Simulation summary

Within SCAN+rVV10, Pb at the As position (Pb_As) (site 1 of 3) in Y₂IrNi₃As₄ in P4̄m2, no. 115 (sublattice concentration 1/16) is found to have a density of states within about 0.4 eV of the Fermi energy of 0.485 states/eV per atom.
Within HSE06, Zr at the Ti position (Zr_Ti) in Pb₂TiNbO₆ in P4/mmm, no. 123 (sublattice concentration 1/4) is found to have a density of states within about 0.4 eV of the Fermi energy of 0.246 states/eV per atom.